DFT results

Compound & Space group & Functional & Result \\
\hline
WO$_{2}$I$_{2}$ & I4/mmm, no. 139 & rev-vdW-DF2 & net moment 0.00 μB/atom \\
AcAsS & P2$_{1}$/m, no. 11 & PET-MAD, harmonic (on a structure that the potential relaxed and DFT didn't) & lowest optical phonon at Γ (negative if imaginary) by a learned potential 59 cm⁻¹; highest phonon at Γ without the LO shift by a learned potential 237 cm⁻¹; lowest phonon among the waves that double the cell (negative if imaginary) by a learned potential 35 cm⁻¹; most imaginary phonon (negative, or 0 if there is none) by a learned potential 0 cm⁻¹; top of the phonon spectrum by a learned potential 270 cm⁻¹; mean phonon frequency by a learned potential 145 cm⁻¹ \\
magnesium gallium nitride (MgGa$_{2}$N$_{2}$) & R$\bar{3}$m, no. 166 & PBE0 & energy of formation -0.56 eV/atom \\
bismuth chloride (BiCl$_{3}$) & P$\bar{3}$, no. 147 & r2SCAN+D4 & net moment 0.00 μB/atom \\
Ba-Zn-In compound BaZnIn$_{3}$ & I4mm, no. 107 & PBEsol & net moment 0.00 μB/atom \\
terbium bismuth niobium oxide (TbBiNb$_{2}$O$_{8}$) & P2, no. 3 & r²SCAN & density 7.40 g/cm³; energy above competing phases 14 meV/atom \\
Na-Au-Al compound NaAu$_{4}$Al$_{4}$ & I422, no. 97 & PBEsol & density 8.35 g/cm³; states at Fermi level 0.21 per eV per atom \\
NaPH2S4 & P21 & r2SCAN+rVV10 & energy of formation -0.48 eV/atom \\
titanite-type CaGe2O5 & C2/c & r²SCAN & net moment 0.00 μB/atom \\
lithium strontium nitride (LiSrN) & P4$_{2}$/mmc, no. 131 & HSE06 & calculated least direct gap 1.77 eV; density 3.37 g/cm³; energy above competing phases -8 meV/atom \\
lanthanum osmium bromide (La$_{4}$OsBr$_{4}$) & C2/c, no. 15 & r²SCAN & energy above competing phases 37 meV/atom \\
CsVTeO$_{6}$ & Ima2, no. 46 & r2SCAN, of the electrons alone, at long wavelengths & refractive index 2.144; birefringence 0.102 \\